{"compound": "(001) CoS2Cl2 surface", "space_group": "C2/m", "system": "13.9 Å film", "method": "PBEsol+DMFT", "largest lasting moment of a d shell in the paramagnet [μB]": 0.218, "largest instantaneous moment of a d shell [μB]": 1.326, "mass enhancement of the quasiparticles": 1.251}
{"compound": "Mg7Au2In", "space_group": "I4/mmm", "system": "neutral magnesium-on-gold antisite defect (Mg(Au)), 50-atom cell, from the pure elements", "method": "BLYP", "remark": "doubtful: it includes the strain energy of another functional's geometry", "formation energy [eV]": 2.9}
{"compound": "In4N3P", "space_group": "Pm", "method": "HSE", "calculated gap between filled and empty levels [eV]": 0.080}
{"compound": "TiNb2TaC4", "space_group": "P4/mmm", "method": "MACE-MPA-0 (machine-learned potential)", "elastic constant C44 [GPa]": 171.7, "Poisson's ratio (Hill average)": 0.242}
{"compound": "MoN", "space_group": "P63/mmc", "system": "Cl substituting for N, 25% Cl", "method": "r²SCAN", "lattice constant a [Å]": 2.882, "mean distance from the doped site to its 6 nearest neighbours [Å]": 2.706}
{"compound": "Sr2IrN2", "space_group": "I4/mmm", "system": "neutral Ir vacancy, 25-atom cell, from the pure elements", "method": "HSE", "remark": "doubtful: it includes the strain energy of another functional's geometry", "formation energy [eV]": 1.4}
{"compound": "Sc8SiAs3Te4", "space_group": "R-3m", "system": "neutral Si-on-Te antisite (site 2 of 2), 32-atom cell, from the pure elements", "method": "HSE", "remark": "doubtful: it includes the strain energy of another functional's geometry", "formation energy [eV]": 1.5}
{"compound": "MgHgZn2Se3S", "space_group": "Cm", "method": "r²SCAN", "calculated band gap [eV]": 1.3}
{"compound": "TaNbO5", "space_group": "P2/m", "method": "DD-RSH-CAM", "calculated widest gap near the Fermi level [eV]": 4.009, "calculated gap between filled and empty levels [eV]": 4.009}
{"compound": "Ta2Pt9Ag", "space_group": "P4/mmm", "system": "neutral platinum vacancy (V(Pt)) (site 1 of 4), 24-atom cell, from the pure elements", "method": "r²SCAN", "formation energy [eV]": 1.4}
{"compound": "LaYLu4N6", "space_group": "C2", "method": "PET-MAD-S 1.6 (machine-learned potential)", "bulk modulus [GPa]": 151}
{"compound": "Sc4AsSbBi2", "space_group": "P2/m", "system": "substitutional tin on the bismuth site (Sn(Bi)) (site 1 of 2), 1 in 8", "method": "r²SCAN", "density of states within about 0.4 eV of the Fermi level [states/eV per atom]": 0.235}